First-principles data

| Formula | Theory | Remark | Binding energy of the free neutral atom to the sheet (positive if bound) [eV] |
|---|---|---|---|
| an adatom of Si on free-standing monolayer MoSi2N4 | HSE | not checked against measurements | 0.51 |